First-principles data

Crystal  Space group  Case  Theory  Remark  Mean in-plane tensile surface stress [N/m]
AuGaO2  R-3m  (11-20) surface, AuGaO2-terminated, with AuGaO2 beneath  r²SCAN  -  1.6
Pr6RuBr10  P-1  (011) surface, ending in Br over Br (out of PrBr), Br, Pr, Pr (out of PrBr) and PrBr  r2SCAN+rVV10  4f levels left out  0.0
LaOS  Cmce  (100) surface, ending in half a plane of S over La  r²SCAN  -  0.7
La3AlO  Pm-3m  (110) surface, terminated by a half layer of La, with LaAlO beneath  r2SCAN+rVV10  -  0.6
calcium strontium orthosilicate (SrCaSiO4)  P2_1/m  (10-1) surface, Ca-terminated, with O beneath  r²SCAN  -  0.8
Sr3In5  Cmcm  (010) surface, terminated by 2 Sr, with 2 In beneath  r²SCAN  -  0.6
Zn2Ti3O8  C2/m  (100) surface, Zn-terminated, with 4 O beneath  r²SCAN  -  -0.5
BaPd2P4  I4/mmm  (101) surface, terminated by a half layer of Ba, with Pd beneath  r²SCAN  -  0.3
TiNb5Ir2  P-4m2  (110) surface, terminated by a half layer of TiNb, with 2 Nb beneath  r²SCAN  -  2.3
Sc4SiSe3  I4/mmm  (100) surface, Sc4SiSe3-terminated, with Sc4SiSe3 beneath  r²SCAN  -  1.6
CoNi8  I4/mmm  (100) surface, ending in half a plane of CoNi2 over 3 Ni  r²SCAN  -  2.1
EuSn  Cmcm  (001) surface, EuSn-terminated, with EuSn beneath  r²SCAN  -  1.3
LuCu2O4  C2/c  (110) surface, terminated by a half layer of Cu, with LuO beneath  r²SCAN  -  0.1
Mg13Al14  Im-3m  (310) surface, ending in Mg over Mg2Al2  r²SCAN  -  0.9
Y5HfN6  C2/m  (010) surface, ending in Y2N2 over YHfN2  r²SCAN  -  0.7
Cu2Se3  Fdd2  (100) surface, Cu-terminated, with Se beneath  r²SCAN  -  1.2
TiTe4  P4/mcc  (001) surface, ending in half a plane of Te over Ti  r2SCAN+rVV10  -  0.0
CaHg2  P6/mmm  (0001) surface, terminated by a half layer of Hg, with Ca beneath  r²SCAN  -  0.4
cobalt disilicide (CoSi2)  Cmce  (100) surface, terminated by a half layer of Si, with Co beneath  r²SCAN  -  2.2
SrCrF4  I4/mcm  (100) surface, ending in 2 F over SrCr  r2SCAN+U  -  0.2
Ag2PO4  Fddd  (010) surface, terminated by 2 O, with Ag beneath  r²SCAN  -  1.3
Pr3Ag4Sn4  Immm  (011) surface, ending in PrAg over Sn  r²SCAN  -  0.4
AgFeV2O7  P-1  (010) surface, O-terminated, with AgFeO2, O and O beneath  r2SCAN+U  -  1.2
AgCSO3F3  R-3  (11-20) surface, ending in half a plane of Ag2C2S2 over F  r2SCAN+rVV10  -  0.0